Calculated properties

Task: estimate the r²SCAN result for the neutral V_O defect in α-quartz-type AsGaO4 [P3121] (6c site (0.1, 0.7, 0.79), under O-rich conditions).
Answer: formation energy before geometry optimization 3.69 eV and change in total magnetization 0.0 Bohr magnetons

Q: What does r²SCAN give for the (11-21) surface of PrPdSn [P-62m] (ending in 2 Pd over 2 Pr)?
A: The vacuum work function is 3.34 eV.

Q: What does r²SCAN give for the neutral V_Lu defect in pyrochlore Lu2O7Sn2 (in the lutetium-rich limit)?
A: The formation energy before geometry optimization is 15.99 eV and the change in total magnetization is 1 Bohr magnetons.

Task: estimate the r2SCAN+rVV10 with HSE06 band edges result for the S_Sb defect in Ca2S5Sb2 [P21/c] (4e site at (0.38, 0.66, 0.95), most favorable growth conditions for the defect).
Answer: defect formation energy at mid-gap 1.13 eV

Q: What does r2SCAN with HSE06 band edges give for Ca vacancy in CaB12H12 [C2/c] (in equilibrium with the phases into which the crystal would decompose) (remark: further charges may be stable)?
A: The ΔE_f(q = 0) with the Fermi energy at the VBM is 4.22 eV and the ΔE_f(q = -2) with the Fermi energy at the VBM is 9.67 eV.

Task: estimate the r2SCAN+rVV10 with HSE06 band edges result for the Fe_Cd defect in ordered CdSe0.75S0.25 [Pmn21] (crystallographic site 2a located at 0, 0.83, 0.48).
Answer: donor level (+1/0) above E_v 0.91 eV and donor ionization energy (+1/0) 0.81 eV

Q: What does r2SCAN+U give for a random alloy of Ni0.5Fe0.5MoO4 [P2/c] (remark: The cell didn't keep the structure that is given, since the atoms of one kind of site moved 0.09 Å together, so its values are those of a distorted form)?
A: The mean abs. μ_spin in Fe spheres is 3.39 Bohr magnetons and the mean abs. μ_spin in Ni spheres is 1.69 Bohr magnetons.

Task: estimate the r2SCAN with HSE06 band edges result for the Zn_i defect in ordered Mg0.25Zn0.75Se [I-42m] (remark: further charges may be stable).
Answer: free-to-bound emission linewidth at 300 K (hole capture in charge state +1) 0.41 eV